DFT results

crystal & symmetry & system & method & remark & result \\
\hline
ordered Mn₃Ge₀.₅Si₀.₅ & P4/mmm & lattice fixed to that of Ru₆GeSi & LDA & - & density of states within about 0.2 eV of the Fermi level 1.420 states/eV per atom; spin polarisation near the Fermi level -8.31 %; largest spin moment on one atom 2.614 μB \\
Ni₃Pd & R3̄m & - & r²SCAN+rVV10 & - & density of states within about 0.2 eV of the Fermi level 1.195 states/eV per atom; mean Fermi velocity 3.129 10⁵ m/s; spin polarisation near the Fermi level -73.72 %; largest spin moment on one atom 0.828 μB \\
Sn₅C₃Ge₂ & R3m & under 2.5 GPa & RPBE & - & density of states within about 0.2 eV of the Fermi level 0.252 states/eV per atom \\
gadolinium cuprate (Gd₂CuO₄) & I4/mmm & uniaxial strain ∥ [110]: -1.5%, transverse dimensions constant & PBEsol & doubtful & density of states within about 0.2 eV of the Fermi level 0.107 states/eV per atom; spin polarisation near the Fermi level 10.64 % \\